DFT results

Mg2GaAl2InO8 (Cm, #8)
functional: BEEF-vdW
median of the energy distribution of optical transitions: 10.50 eV

Li4HfTi3Rh4Pb4 (P-43m, #215)
functional: LAK
median of the energy distribution of optical transitions: 2.647 eV
LiHfRhPb–LiTiRhPb mixing energy (F-43m endmembers as reference): 1.746 meV per atom

barium tin sulfide (Ba4SnS5) (I4/m, #87)
functional: TASK
median of the energy distribution of optical transitions: 6.278 eV

In5Sb3S3 (Pmm2, #25)
functional: r2SCAN
median of the energy distribution of optical transitions: 3.733 eV

scandium indium chromium oxide (ScInCrO6) (Fmm2, #42)
functional: r2SCAN
median of the energy distribution of optical transitions: 5.635 eV
In2CrO6–Sc2CrO6 mixing energy (I-42m endmembers as reference): 15.68 meV per atom

beryllium zinc telluride (BeZn4Te5) (Cm, #8)
functional: r2SCAN-L
median of the energy distribution of optical transitions: 4.716 eV

Zn4Sn2SiGeN8 (Pm)
functional: HSE06
median of the energy distribution of optical transitions: 8.622 eV

Sr3Al3SiGeNbO14 (P3)
functional: r2SCAN
median of the energy distribution of optical transitions: 10.64 eV
Sr3Al3Ge2NbO14–Sr3Al3Si2NbO14 mixing energy (P321 endmembers as reference): 0.145 meV per atom

ZnCdSe2 (Pmn21)
functional: PBEsol
median of the energy distribution of optical transitions: 4.653 eV
ZnSe–CdSe mixing energy (P42/mnm endmembers as reference): 16.54 meV per atom

potassium lithium titanium selenide (K2Li2TiSe4) (C222, #21)
functional: PBEsol
median of the energy distribution of optical transitions: 4.924 eV

Cu2AlBS4 (C2)
functional: HSE06
median of the energy distribution of optical transitions: 7.665 eV

Tl2InWO3F3 (R3, #146)
functional: PBEsol
median of the energy distribution of optical transitions: 5.685 eV

zinc-blende GaN (F-43m, #216)
functional: PBEsol
median of the energy distribution of optical transitions: 7.371 eV

thorium thallium gold selenide (ThTlAuSe3) (Cmcm, #63)
functional: PBE0
median of the energy distribution of optical transitions: 5.574 eV

Li2CdGeO4 (Pmn2_1, #31), Hg-for-Cd substitution (Hg_{Cd}), 1/4 substitution
functional: PBEsol
median of the energy distribution of optical transitions: 8.322 eV

Sr3CaZr4O12 (Pm)
functional: MS0
median of the energy distribution of optical transitions: 8.913 eV

Ga6AsP5 (R3, #146)
functional: B1WC
median of the energy distribution of optical transitions: 5.205 eV

InGa4BAs6 (Pm)
functional: HSE06
median of the energy distribution of optical transitions: 4.778 eV

Ba3SiS2O3 (R3m)
functional: HSE06
median of the energy distribution of optical transitions: 8.752 eV

indium tantalum oxide (InTaO4) (C2/m, #12)
functional: r2SCAN
median of the energy distribution of optical transitions: 8.355 eV

zinc mercury vanadium oxide (ZnHgV2O7) (C2, #5)
functional: r2SCAN
median of the energy distribution of optical transitions: 5.938 eV
Zn2V2O7–Hg2V2O7 mixing energy (C2/m endmembers as reference): -4.332 meV per atom

Be4Si4SbNAs6 (P1, #1)
functional: MS-PBEl
median of the energy distribution of optical transitions: 4.545 eV

Bi2GeO5 (Cmc2_1, #36)
functional: GW (G0W0 from HSE06)
median of the energy distribution of optical transitions: 8.554 eV

CsHg2TlTe2Se2 (C2, #5)
functional: LAK
median of the energy distribution of optical transitions: 3.750 eV
CsHg2TlTe4–CsHg2TlSe4 mixing energy (I222 endmembers as reference): 9.675 meV per atom